{"compound": "a free-standing (0001) film of 4 cation layers cut from hexagonal (P-3m1) La2O3", "system": "indexed on a 3.9 × 3.9 × 6.1 Å cell, 2×2 cell, with 1 NH3 taken up on each face per 53 Å² cell", "method": "r²SCAN+rVV10", "remark": "not checked against measurements", "mean cation Bader charge in cation layer 1 (counted from the surface, mean of both faces) [e]": 2.08, "mean cation Bader charge in cation layer 2 (counted from the surface, mean of both faces) [e]": 2.08}
{"compound": "free-standing (011) slab of polar orthorhombic (Pca21) ZrO2 with 6 cation layers", "system": "bulk P ∥ c, clean slab", "method": "r²SCAN+rVV10", "remark": "not checked against measurements; it may have no barrier to the lower form; only metastable", "mean cation Bader charge in cation layer 1 (counted from the polarization's positive face) [e]": 2.58, "mean cation Bader charge in cation layer 2 (counted from the polarization's positive face) [e]": 2.65, "mean cation Bader charge in cation layer 3 (counted from the polarization's positive face) [e]": 2.68, "mean cation Bader charge in cation layer 4 (counted from the polarization's positive face) [e]": 2.68, "mean cation Bader charge in cation layer 5 (counted from the polarization's positive face) [e]": 2.66, "mean cation Bader charge in cation layer 6 (counted from the polarization's positive face) [e]": 2.62}